Computed values

formula	space group	theory	result	experiment
Bi2O3	Pbcn	DFT (r2SCAN)	G-modulus 23 GPa; modulus of elasticity in tension 56 GPa	Bi2O3 (β (tetragonal)): Young's modulus = 90 GPa (490 nm film on fused quartz, (021) oriented, nanoindentation)
cubic NbFeRuAl	F-43m, no. 216	DFT (r2SCAN)	B0 235 GPa	-